Within PBEsol+DMFT, the (001) surface of WCr (Imma) (12.8 Å film) is found to have a largest lasting moment of a d shell in the paramagnet of 0.370 μB, a largest instantaneous moment of a d shell of 2.021 μB and a mass enhancement of the quasiparticles of 1.210.

The point defect Hf(Y) (12-fold site) in yttrium oxide Y₄O (Pm3̄m, No. 221) (1 of 32 replaced) was studied in PET-MAD-S 1.6 (machine-learned potential), where its substitution energy equals 0.42 eV.

Within r2SCAN+SOC, the (001) surface of Pt₄Sn intermetallic (Imma, No. 74) (thickness t = 22.0 Å) is found to have a density of states within about 0.2 eV of the Fermi level of 0.694 states/eV per atom.

The (001) surface of tantalum niobium oxide Ta₂NbO₆ (P4₂/mnm, No. 136) (thickness t = 13.0 Å) was studied in r2SCAN, where its computed band gap equals 0.00 eV.